Simulation summary

## Zr-O bond-breaking reaction in wet etching of Zr silicate by aqueous HF (cluster model Zr(OH)3-OSi(OH)3), 1 M etchant, 3 more waters treated explicitly, bond from the metal to the incoming group forms first
r²SCAN-D4/SMD//B3LYP-D4 results
remark: this method missed its lab check; the metal has fewer neighbors than in many solids, so may react far more easily than its film; the metal may hold too few waters; ωB97M-V's barriers on metals are below measured ones; forms with a further bridge, which can be much lower, were left out
ΔG‡ at 25 °C (maximum rise in G from the reactants or any prior minimum): 49.5 kJ/mol
log10 of the pseudo-first-order Eyring rate constant per bond in s⁻¹ at 25 °C and 1 mol/L etchant: 4.1

## the aqueous cleavage of the Si-O bond of Si(CH3)(OH)2-OSi(OH)3 (a cluster model of a low-k organosilicate) by H3PO4, 3 further explicit waters, etchant at 1 mol/L, an alternative to the lowest path found, direct path with no adduct
ωB97M-V/SMD//B3LYP-D4 results
remark: this method missed its lab check
ΔG‡ at 25 °C (maximum rise in G from the reactants or any prior minimum): 86.3 kJ/mol

## aqueous cleavage of the Si-Br bond of Si(SiH3)3-Br (a cluster model of silicon after a halogen's etch) by HO2⁻ (keeping its O-O bond), 3 additional explicit water molecules, 1 M etchant, associative mechanism
LC-ωPBE-D3(BJ)/SMD//B3LYP-D4 results
remark: this method missed its lab check; rough, as its top isn't a saddle
ΔG‡ at 25 °C (maximum rise in G from the reactants or any prior minimum): 35.4 kJ/mol
log10 of the pseudo-first-order Eyring rate constant per bond in s⁻¹ at 25 °C and 1 mol/L etchant: 6.6

## the aqueous cleavage of the Si-F bond of Si(OSiH3)2(OH)-F (a cluster model of fluorinated SiO2) by water, 3 further explicit waters, in pure water, an alternative to the lowest path found, associative path
PBE0-D3(BJ)/SMD//B3LYP-D4 results
remark: this method missed its lab check
ΔG‡ at 25 °C (maximum rise in G from the reactants or any prior minimum): 74.3 kJ/mol

## Al–Sb bond cleavage in Al(OH)2(H2O)-SbH2 (a cluster model of AlSb) by HBr in aqueous solution, direct mechanism without adduct formation, not the lowest-energy route found, 3 extra explicit waters, 1 mol L⁻¹ pre-associated etchant
LC-ωPBE-D3(BJ)/SMD//B3LYP-D4 results
remark: this method missed its lab check; the metal has fewer neighbors than in many solids, so may react far more easily than its film; the metal may hold too few waters; ωB97M-V's barriers on metals are below measured ones
ΔG‡ at 25 °C (maximum rise in G from the reactants or any prior minimum): 46.4 kJ/mol

## the aqueous cleavage of the Si-O bond of Si(OH)3-OSiH3 (a cluster model of SiO2) by H2F3⁻, 3 further explicit waters, etchant at 1 mol/L, an alternative to the lowest path found, associative path
LC-ωPBE-D3(BJ)/SMD//B3LYP-D4 results
remark: this method missed its lab check
ΔG‡ at 25 °C (maximum rise in G from the reactants or any prior minimum): 56.1 kJ/mol

## hydrolysis of the Si–C bond in Si(CH2SiH3)(OH)2-CH2SiH3 (a cluster model of SiC or SiCO) by water in aqueous solution, 3 additional explicit water molecules, pure water, associative pathway, not the lowest one found
LC-ωPBE-D3(BJ)/SMD//B3LYP-D4 results
remark: this method missed its lab check
ΔG‡ at 25 °C (maximum rise in G from the reactants or any prior minimum): 199.7 kJ/mol

## aqueous-phase rupture of the Ga–O linkage in Ga(OH)2(H2O)-OGa(OH)2(H2O), a cluster mimicking Ga2O3, by HF2⁻ in the presence of NH4⁺, microsolvated by 3 additional H2O, c(preassociated etchant) = 1 mol/L, entering ligand first adds to the metal center
ωB97M-V/SMD//B3LYP-D4 results
remark: this method missed its lab check; the metal has fewer neighbors than in many solids, so may react far more easily than its film; the metal may hold too few waters; ωB97M-V's barriers on metals are below measured ones; forms with a further bridge, which can be much lower, were left out
ΔG‡ at 25 °C (maximum rise in G from the reactants or any prior minimum): 31.4 kJ/mol
log10(k_Eyring/s⁻¹) per bond at 25 °C with 1 mol/L pre-associated etchant: 7.3

## hydrolysis of the Si–Ge bond in the SiGe cluster model SiH(OH)2-GeH3 by H2O in aqueous solution, 3 further explicit waters, in pure water, a second alternative to the lowest path found, associative path
PBE0-D3(BJ)/SMD//B3LYP-D4 results
remark: this method missed its lab check; ωB97M-V's barriers for Ge and SiGe are far above those from measured etch rates
ΔG‡ at 25 °C (maximum rise in G from the reactants or any prior minimum): 82.7 kJ/mol

## the aqueous cleavage of the Si-Cl bond of Si(SiH3)3-Cl (a cluster model of silicon after a halogen's etch) by water (helped by H3PO4), 3 further explicit waters, etchant at 1 mol/L, associative path
PBE0-D3(BJ)/SMD//B3LYP-D4 results
remark: this method missed its lab check
ΔG‡ at 25 °C (maximum rise in G from the reactants or any prior minimum): 44.5 kJ/mol
log10 of the pseudo-first-order Eyring rate constant per bond in s⁻¹ at 25 °C and 1 mol/L etchant: 5.0

## hydrolysis of the Ga–O bond in the Ga2O3 cluster model GaF2(H2O)-OGa(OH)2(H2O) by H2O in aqueous solution, microsolvated by 3 additional waters, hydrolysis in pure water
ωB97M-V/SMD//B3LYP-D4 results
remark: this method missed its lab check; the metal has fewer neighbors than in many solids, so may react far more easily than its film; the metal may hold too few waters; ωB97M-V's barriers on metals are below measured ones; forms with a further bridge, which can be much lower, were left out
ΔG‡ at 25 °C (maximum rise in G from the reactants or any prior minimum): 41.5 kJ/mol
log10 of the pseudo-first-order Eyring rate constant per bond in s⁻¹ at 25 °C in pure water: 5.5

## aqueous cleavage of the Si-O bond of Si(OH)-O at a bridgehead of the cage Si(OSiH2O)3SiH (a cluster model of SiO2) by HF, 3 additional explicit water molecules, 1 M etchant, associative mechanism
LC-ωPBE-D3(BJ)/SMD//B3LYP-D4 results
remark: this method missed its lab check
ΔG‡ at 25 °C (maximum rise in G from the reactants or any prior minimum): 58.8 kJ/mol
log10 of the pseudo-first-order Eyring rate constant per bond in s⁻¹ at 25 °C and 1 mol/L etchant: 2.5

## the aqueous cleavage of the Si-Si bond of Si(OH)-Si at a corner of a ten-atom cage cut from silicon and capped with H, as on a (111) face (a cluster model of silicon) by F⁻, 3 further explicit waters, etchant at 1 mol/L, associative path
LC-ωPBE-D3(BJ)/SMD//B3LYP-D4 results
remark: this method missed its lab check
ΔG‡ at 25 °C (maximum rise in G from the reactants or any prior minimum): 90.7 kJ/mol
log10 of the pseudo-first-order Eyring rate constant per bond in s⁻¹ at 25 °C and 1 mol/L etchant: -3.1

## aqueous reaction in which the HO2⁻ anion oxidizes the germanium–silicon bond of the SiGe model cluster Ge(SiH3)(OH)2-SiH3, with 2 more explicit water molecules and 1 mol dm⁻³ etchant, oxidation in more than one step, not the most favourable route found
PBE0-D3(BJ)/SMD//B3LYP-D4 results
remark: this method missed its lab check; rough, as a constrained structure stands in for a saddle; ωB97M-V's barriers for Ge and SiGe are far above those from measured etch rates
ΔG‡ at 25 °C (maximum rise in G from the reactants or any prior minimum): 50.0 kJ/mol

## cleavage of the Si–C bond in Si(OSiH3)2(OH)-CH3, a molecular model of low-k organosilicate glass, by the HF2⁻ ion in water, 1 M etchant, 3 more waters treated explicitly, associative channel, distinct from the lowest-lying path found
r²SCAN-D4/SMD//B3LYP-D4 results
remark: this method missed its lab check
ΔG‡ at 25 °C (maximum rise in G from the reactants or any prior minimum): 146.3 kJ/mol

## wet-etch step in which aqueous OH⁻ breaks the SiH(OH)-Si bond on a Si(100)-like edge of the H-capped Si10 cage, 1 M etchant, 3 more waters treated explicitly, direct channel with no intermediate adduct, distinct from the lowest-lying path found
PBE0-D3(BJ)/SMD//B3LYP-D4 results
remark: this method missed its lab check
ΔG‡ at 25 °C (maximum rise in G from the reactants or any prior minimum): 66.1 kJ/mol

## the aqueous cleavage of the Si-P bond of SiH2(OH)-PH2 (a cluster model of phosphorus-doped silicon) by OH⁻, 3 further explicit waters, etchant at 1 mol/L, associative path
ωB97M-V/SMD//B3LYP-D4 results
remark: this method missed its lab check
ΔG‡ at 25 °C (maximum rise in G from the reactants or any prior minimum): 56.6 kJ/mol
log10 of the pseudo-first-order Eyring rate constant per bond in s⁻¹ at 25 °C and 1 mol/L etchant: 2.9
log_10 of the per-bond second-order Eyring rate constant (M⁻¹ s⁻¹) at 25 °C in the dilute limit: 5.1

## H2F3⁻-mediated Si–N bond breaking in the SiF3-NHSiH3 cluster model of silicon nitride in water, 3 additional explicit water molecules, 1 M etchant, associative mechanism
LC-ωPBE-D3(BJ)/SMD//B3LYP-D4 results
remark: this method missed its lab check; ωB97M-V's Si-N barriers are far below those from measured etch rates
ΔG‡ at 25 °C (maximum rise in G from the reactants or any prior minimum): 43.0 kJ/mol
log10 of the pseudo-first-order Eyring rate constant per bond in s⁻¹ at 25 °C and 1 mol/L etchant: 5.3

## the aqueous cleavage of the Al-Sb bond of Al(OH)2(H2O)-SbH2 (a cluster model of AlSb) by HCl, 3 further explicit waters, etchant at 1 mol/L, its parts already together, a path on which the metal first binds the new group
ωB97M-V/C-PCM//B3LYP-D4 results
remark: this method missed its lab check; the metal has fewer neighbors than in many solids, so may react far more easily than its film; the metal may hold too few waters; ωB97M-V's barriers on metals are below measured ones
ΔG‡ at 25 °C (maximum rise in G from the reactants or any prior minimum): 37.2 kJ/mol
log10(k_Eyring/s⁻¹) per bond at 25 °C with 1 mol/L pre-associated etchant: 6.3

## Ge-O bond breaking by F⁻(aq) in GeO2 modeled as a Ge(OH)3-OGeH3 cluster, 3 additional explicit water molecules, 1 M etchant, associative mechanism
r²SCAN-D4/SMD//B3LYP-D4 results
remark: this method missed its lab check
ΔG‡ at 25 °C (maximum rise in G from the reactants or any prior minimum): 59.9 kJ/mol
log10 of the pseudo-first-order Eyring rate constant per bond in s⁻¹ at 25 °C and 1 mol/L etchant: 2.3

## aqueous cleavage of the Si-O bond of Si(OH)2-O in the ring Si(OH)2O(Si(OH)2O) (a cluster model of strained SiO2) by F⁻, 3 additional explicit water molecules, 1 M etchant, associative mechanism
LC-ωPBE-D3(BJ)/SMD//B3LYP-D4 results
remark: this method missed its lab check
ΔG‡ at 25 °C (maximum rise in G from the reactants or any prior minimum): 27.4 kJ/mol
log10 of the pseudo-first-order Eyring rate constant per bond in s⁻¹ at 25 °C and 1 mol/L etchant: 8.0

## aqueous acid attack by H3O⁺ on cluster-modeled low-k organosilicate (Si(OSiH3)2(CH3)-OSiH3) with hydrolytic Si-O bond rupture, 3 additional explicit water molecules, 1 M etchant, associative mechanism
LC-ωPBE-D3(BJ)/SMD//B3LYP-D4 results
remark: this method missed its lab check; probably too high, as the hydronium must stay beside the bond
ΔG‡ at 25 °C (maximum rise in G from the reactants or any prior minimum): 94.9 kJ/mol
log10 of the pseudo-first-order Eyring rate constant per bond in s⁻¹ at 25 °C and 1 mol/L etchant: -3.8

## aqueous-phase Si–C scission by HF2⁻ in the Si(OH)2F-CH2SiH3 cluster model of SiC or SiCO, 1 M etchant, 3 more waters treated explicitly, associative channel, distinct from the lowest-lying path found
LC-ωPBE-D3(BJ)/SMD//B3LYP-D4 results
remark: this method missed its lab check
ΔG‡ at 25 °C (maximum rise in G from the reactants or any prior minimum): 147.8 kJ/mol

## aqueous cleavage of the Si-C bond of Si(OH)3-CH2SiH3 (a cluster model of SiC or SiCO) by water (helped by ethylenediamine), 3 additional explicit water molecules, 1 M etchant, associative mechanism
PBE0-D3(BJ)/SMD//B3LYP-D4 results
remark: this method missed its lab check
ΔG‡ at 25 °C (maximum rise in G from the reactants or any prior minimum): 116.3 kJ/mol
log10 of the pseudo-first-order Eyring rate constant per bond in s⁻¹ at 25 °C and 1 mol/L etchant: -7.6